## Ni5Rh2Cu2 in No. 12
r2SCAN results
first-neighbor distance r(Ni–Cu): 2.46 Å
first-neighbor distance r(Ni–Rh): 2.51 Å

## Ba3In2TeO9 in No. 164
r2SCAN results
first-neighbor distance r(Te–O): 1.94 Å
first-neighbor distance r(In–O): 2.08 Å
first-neighbor distance r(Ba–O): 2.84 Å

## MgHf4InC2 in No. 187
r2SCAN results
first-neighbor distance r(Hf–C): 2.26 Å
first-neighbor distance r(Hf–In): 3.13 Å
first-neighbor distance r(Mg–Hf): 3.28 Å

## KVOCl4 in No. 5
r2SCAN+rVV10 results
first-neighbor distance r(V–O): 1.58 Å
first-neighbor distance r(V–Cl): 2.26 Å
first-neighbor distance r(K–Cl): 3.15 Å

## TaS2I2 in P-1
r2SCAN+rVV10 results
first-neighbor distance r(S–S): 2.03 Å
first-neighbor distance r(Ta–S): 2.48 Å
first-neighbor distance r(Ta–I): 2.96 Å

## C6H14CuN8O10 in No. 2
r2SCAN+rVV10 results
first-neighbor distance r(N–H): 1.01 Å
first-neighbor distance r(C–H): 1.09 Å
first-neighbor distance r(O–N): 1.24 Å
first-neighbor distance r(C–O): 1.25 Å
first-neighbor distance r(C–N): 1.33 Å
first-neighbor distance r(Cu–O): 1.95 Å

## C20H16Cd2N10O16 in No. 2
r2SCAN+rVV10 results
first-neighbor distance r(Cd–O): 2.28 Å

## SrGaH4I in C2/m
r2SCAN results
first-neighbor distance r(Ga–H): 1.55 Å
first-neighbor distance r(Sr–H): 2.44 Å
first-neighbor distance r(Sr–I): 3.33 Å

## YScPd2Al4 in No. 38
r2SCAN results
first-neighbor distance r(Pd–Al): 2.54 Å
first-neighbor distance r(Sc–Pd): 2.79 Å
first-neighbor distance r(Y–Pd): 2.81 Å

## YRhPd2Ga4 in R-3m
r2SCAN results
first-neighbor distance r(Pd–Ga): 2.56 Å
first-neighbor distance r(Rh–Ga): 2.59 Å
first-neighbor distance r(Y–Ga): 3.00 Å

## Zr5Mn4Fe in P4/mmm
r2SCAN results
first-neighbor distance r(Zr–Fe): 2.77 Å
first-neighbor distance r(Zr–Mn): 2.92 Å

## V3SeBr7 in No. 8
r2SCAN+U+rVV10 results
first-neighbor distance r(V–Se): 2.48 Å
first-neighbor distance r(V–Br): 2.53 Å